Computed values

tetragonal ordered RuNiGe0.5Si0.5 (P4mm, tetragonal)
functional: MACE-MPA-0 (machine-learned potential)
formation energy per atom: -0.3 eV atom⁻¹

monoclinic GaS5SrTa (C2/c, monoclinic)
functional: LDA
remark: doubtful: it includes the strain energy of another functional's geometry
formation energy per atom: -1.3 eV atom⁻¹